Computed values

Task: estimate the PET-OMat-S+D3(BJ) (machine-learned potential) result for trigonal magnesium phosphide (P-3m1).
Answer: Hill shear modulus 33.47 GPa, Hill Young's modulus EH 86.26 GPa, stiffness matrix element C11 123.9 GPa, stiffness matrix element C12 54.78 GPa, stiffness matrix element C13 38.47 GPa and stiffness matrix element C33 106.2 GPa